DFT results

We ran r²SCAN+rVV10 on the band of the antisymmetric deformation of CH3 bonded to Si (6 modes per cell) at the reacting site after the step N-H* + SiMe3(NMe2) → N-SiMe3* + HNMe2 on (101)-oriented alpha-cristobalite SiO₂ with 4.9 surface NH₂ sites per nm² (slab model with a cell area of 1.6 nm²) (remark: such values missed their lab check in r2SCAN+rVV10; one of several forms of this termination; the product may have lower forms) and found that its lower end of the band's harmonic frequency range is 1432 cm-1 and its upper end of the band's harmonic frequency range is 1457 cm-1.
We ran binary-encounter-Bethe (BEB) theory on Hartree-Fock orbitals with an ωB97M-V threshold on gaseous SiF(NH2)2 (name: diamidofluorosilicon) (remark: not checked against measurements) and found that its total cross section for ionization by electron impact at 50 eV is 7.79 Å², its total cross section for ionization by electron impact at 70 eV is 8.49 Å², its total cross section for ionization by electron impact at 100 eV is 8.49 Å², its total cross section for ionization by electron impact at 200 eV is 7.02 Å², its total cross section for ionization by electron impact at 500 eV is 4.26 Å² and its total cross section for ionization by electron impact at 1000 eV is 2.62 Å².